Q: What does r2SCAN+rVV10 give for Zr4AsTe5 in No. 8?
A: The net magnetization is 0.0 Bohr magnetons per atom.

Task: estimate the r2SCAN result for MnCuAl2 in No. 139.
Answer: net magnetization 0.0 Bohr magnetons per atom

Task: estimate the r2SCAN+rVV10 result for Ba4InI3 in No. 13.
Answer: net magnetization 0.0 Bohr magnetons per atom

Task: estimate the r2SCAN+rVV10 result for Zr2PbN in No. 194.
Answer: net magnetization 0.0 Bohr magnetons per atom

Task: estimate the r2SCAN result for pyrochlore Cu2Hg2SF6 (remark: the magnetic order is undecided).
Answer: net magnetization 0.2 Bohr magnetons per atom

Task: estimate the r2SCAN result for SrCa2WN4 in No. 61.
Answer: net magnetization 0.0 Bohr magnetons per atom

Q: What does r2SCAN give for Mo5Be2B4 in Cmmm?
A: The net magnetization is 0.0 Bohr magnetons per atom.

Task: estimate the r2SCAN result for GdCoIn5 in P4/mmm.
Answer: net magnetization 0.0 Bohr magnetons per atom

Q: What does r2SCAN give for Ti2CuSb3 in No. 115 (remark: the magnetic order is undecided)?
A: The net magnetization is 0.1 Bohr magnetons per atom.

Q: What does r2SCAN+rVV10 give for HgInPSe in R3m?
A: The net magnetization is 0.0 Bohr magnetons per atom.

Q: What does r2SCAN give for Sc5TaN6 in No. 12?
A: The net magnetization is 0.0 Bohr magnetons per atom.

Task: estimate the r2SCAN+rVV10 result for SrPdIn2 in No. 63.
Answer: net magnetization 0.0 Bohr magnetons per atom